Simulation summary

tetragonal CuLaPt2Zn (I-4m2, no. 119) was studied in DFT (r2SCAN), where its n(Cu 3d) per atom summed over filled states equals 9.8, its occupied Cu 3d band centre relative to EF equals -2.64 eV, its n(Zn 3d) per atom summed over filled states equals 10 and its occupied Zn 3d band centre relative to EF equals -7.36 eV.
Within r2SCAN+rVV10, orthorhombic Ca3PSb (Pnma, no. 62) is found to have a n(Sb 5s) per atom summed over filled states of 1.8, a centroid of the occupied Sb 5s PDOS (E_VBM = 0) of -8.00 eV, a n(Sb 5p) per atom summed over filled states of 4.9, a centroid of the occupied Sb 5p PDOS (E_VBM = 0) of -1.07 eV, a n(P 3p) per atom summed over filled states of 5.0 and a centroid of the occupied P 3p PDOS (E_VBM = 0) of -1.37 eV.